At the r²SCAN + Boltzmann transport with a constant mean free path level, Y4Co3Ga16 [P4/mmm] (r2SCAN lattice parameters and atomic positions) (remark: this method missed its lab check; so anisotropic that a polycrystal's value can lie far from the mean) shows a weak-field ordinary Hall coefficient at 295 K with the magnetic field along the a axis of -17.1 ×10⁻¹⁰ m³/C, an ordinary weak-field Hall coefficient at 295 K with the field along the c axis (negative for electron-like carriers) of 0.674 ×10⁻¹⁰ m³/C and a low-field ordinary Hall constant at 295 K, averaged over field directions (positive if hole-like) of -11.2 ×10⁻¹⁰ m³/C.
According to r²SCAN + SOC + Boltzmann transport with a constant relaxation time, Ti3AuH3 [Pm-3n] (r2SCAN structure) (remark: the same calculation in r2SCAN missed its lab check on Hall coefficients for a constant mean free path) has a low-field Hall coefficient R0 at T = 295 K of 7.52 ×10⁻¹⁰ m³/C.
According to LAK + Boltzmann transport with a constant mean free path, YAgSb2 [P4/nmm] (r2SCAN structure) (remark: the same calculation in r2SCAN missed its lab check; a component's sign depends on the scattering that is assumed; may not be converged; so anisotropic that a polycrystal's value can lie far from the mean) has a weak-field ordinary Hall coefficient at 295 K with the magnetic field along the a axis of -3.31 ×10⁻¹⁰ m³/C, an ordinary weak-field Hall coefficient at 295 K with the field along the c axis (negative for electron-like carriers) of 1.27 ×10⁻¹⁰ m³/C and a low-field ordinary Hall constant at 295 K, averaged over field directions (positive if hole-like) of -1.78 ×10⁻¹⁰ m³/C.
At the r²SCAN + Boltzmann transport with a constant mean free path level, BaCuN [C2/c] (relaxed using the r2SCAN functional, b the shortest axis and a the longest) (remark: this method missed its lab check; its Fermi surface is small, so slight doping could change this greatly; it has a gap, or nearly one, in some functional, so may be no metal; the bands' parts of the mean Hall coefficient nearly cancel, so unequal scattering could change even its sign; so anisotropic that a polycrystal's value can lie far from the mean) shows a low-field ordinary Hall constant at 295 K, averaged over field directions (positive if hole-like) of -426 ×10⁻¹⁰ m³/C.
According to r²SCAN + SOC + Boltzmann transport with a constant relaxation time, Pd5CdAs [P4/mmm] (r2SCAN lattice parameters and atomic positions) (remark: the same calculation in r2SCAN missed its lab check on Hall coefficients for a constant mean free path; a component's sign depends on the scattering that is assumed) has a weak-field ordinary Hall coefficient at 295 K with the magnetic field along the a axis of 1.53 ×10⁻¹⁰ m³/C, an ordinary weak-field Hall coefficient at 295 K with the field along the c axis (negative for electron-like carriers) of -1.50 ×10⁻¹⁰ m³/C and a low-field ordinary Hall constant at 295 K, averaged over field directions (positive if hole-like) of 0.524 ×10⁻¹⁰ m³/C.
At the PBEsol + Boltzmann transport with electron-phonon scattering level, Heusler Cu2ZrAl [Fm-3m] (remark: the same calculation in r2SCAN missed its lab check on Hall coefficients for a constant mean free path) shows a low-field Hall coefficient R0 at T = 295 K of -2.24 ×10⁻¹⁰ m³/C and a lattice-scattering-limited Hall mobility at 295 K of 13 cm²/(V s).
At the HSE06 + Boltzmann transport with a constant relaxation time level, ZrHg3 [Pm-3m] (r2SCAN lattice parameters and atomic positions) (remark: the same calculation in r2SCAN missed its lab check on Hall coefficients for a constant mean free path; the lattice has imaginary phonons at 295 K in one or more functionals; the mean Hall coefficient's sign depends on the scattering that is assumed) shows a low-field Hall coefficient R0 at T = 295 K of -2.30 ×10⁻¹⁰ m³/C.
At the r²SCAN + Boltzmann transport with electron-phonon scattering level, L12 YTl3 (remark: this method missed its lab check on Hall coefficients for a constant mean free path) shows a low-field Hall coefficient R0 at T = 295 K of -2.57 ×10⁻¹⁰ m³/C and a lattice-scattering-limited Hall mobility at 295 K of 15 cm²/(V s).
According to r²SCAN + SOC + Boltzmann transport with a constant mean free path, CaNi2Ge2 [I4/mmm] (r2SCAN lattice parameters and atomic positions) (remark: the same calculation in r2SCAN missed its lab check) has a weak-field ordinary Hall coefficient at 295 K with the magnetic field along the a axis of 0.240 ×10⁻¹⁰ m³/C, an ordinary weak-field Hall coefficient at 295 K with the field along the c axis (negative for electron-like carriers) of 0.816 ×10⁻¹⁰ m³/C and a low-field ordinary Hall constant at 295 K, averaged over field directions (positive if hole-like) of 0.432 ×10⁻¹⁰ m³/C.
According to PBEsol + Boltzmann transport with a constant relaxation time, Lu5Sn3 [P63/mcm] (r2SCAN lattice parameters and atomic positions) (remark: the same calculation in r2SCAN missed its lab check on Hall coefficients for a constant mean free path; may not be converged) has a weak-field ordinary Hall coefficient at 295 K with the magnetic field along the a axis of -22.6 ×10⁻¹⁰ m³/C, an ordinary weak-field Hall coefficient at 295 K with the field along the c axis (negative for electron-like carriers) of -17.6 ×10⁻¹⁰ m³/C and a low-field ordinary Hall constant at 295 K, averaged over field directions (positive if hole-like) of -20.9 ×10⁻¹⁰ m³/C.
At the PBEsol + Boltzmann transport with a constant relaxation time level, Cu2Sb [P4/nmm] (r2SCAN structure) (remark: the same calculation in r2SCAN missed its lab check on Hall coefficients for a constant mean free path) shows a weak-field ordinary Hall coefficient at 295 K with the magnetic field along the a axis of 1.17 ×10⁻¹⁰ m³/C, an ordinary weak-field Hall coefficient at 295 K with the field along the c axis (negative for electron-like carriers) of 1.42 ×10⁻¹⁰ m³/C and a low-field ordinary Hall constant at 295 K, averaged over field directions (positive if hole-like) of 1.26 ×10⁻¹⁰ m³/C.
According to r²SCAN + Boltzmann transport with a constant relaxation time, sodium (Na) [Im-3m] (r2SCAN lattice parameters and atomic positions) (remark: this method missed its lab check on Hall coefficients for a constant mean free path) has a low-field Hall coefficient R0 at T = 295 K of -2.35 ×10⁻¹⁰ m³/C.